formula  space group  theory  lowest zone-centre optic mode frequency (negative when imaginary) [cm-1]
ordered Sn0.5Si0.5O2  Pnc2  rigid-ion Morse (force field)  170.9